Calculated properties

- P6/mmm YSi2(10-11)/Pnma La2TiO5(001): r²SCAN+rVV10 smallest cross-interface atomic separation 1.69 Å, interface dipole 2.28 eV
- Pm-3n Cr3Si(111)/C2/c CaGa4O7(100): r²SCAN+rVV10 smallest cross-interface atomic separation 1.85 Å, interface dipole -0.36 eV
- I4/mcm Mo5Si3(100)/P4_2/mmc PtS(101): r²SCAN+rVV10 smallest cross-interface atomic separation 2.32 Å, interface dipole -0.91 eV
- P4/mmm NbIr(100) on C2/c ZrMo2O8(001): r²SCAN+rVV10 smallest cross-interface atomic separation 1.98 Å, interface dipole -1.28 eV
- C2/m Sr2Ru3O10(100)/C2/m AlWO4(20-1): r²SCAN+rVV10 smallest cross-interface atomic separation 2.55 Å, interface dipole -1.54 eV
- R-3m Sr3P2O8(0001)/P3_221 SiO2(10-10): r²SCAN+rVV10 smallest cross-interface atomic separation 1.71 Å
- Im-3m Fe(110) on Pnma LaLuO3(100): r²SCAN+rVV10 smallest cross-interface atomic separation 2.13 Å, interface dipole 2.07 eV
- Fm-3m Rh(110)/Pna2_1 BeSiN2(010): r²SCAN+rVV10 smallest cross-interface atomic separation 2.04 Å, interface dipole -0.50 eV